Computed values

RbAgF3 (space group I4/mcm, No. 140), point defect O_F (site 2 of 2), x_O = 16.7% / optB88-vdW / electronic density of states near the Fermi level (within about 0.4 eV): 0.359 states/eV per atom